| Formula | Space group | System | Method | Remark | Result |
|---|---|---|---|---|---|
| Ta₄N₅ | I4/m | Sc-for-Ta substitution (Sc_Ta), chemical potentials bounded by the elemental phases or spontaneous vacancy formation, competing compounds not considered | RPBE on r2SCAN geometries | not checked against measurements | dissolution energy of Sc from bulk Sc (Ta-rich) -1.73 eV; dissolution energy of Sc from bulk Sc (N-rich) -3.50 eV |
| NbC | Fm-3m | interstitial Sn atom (Snᵢ) | PBEsol on r2SCAN geometries | not checked against measurements; the ideal crystal is unstable in this method; it pushes an atom of C off its site | solution energy of Sn relative to bulk Sn 11.22 eV |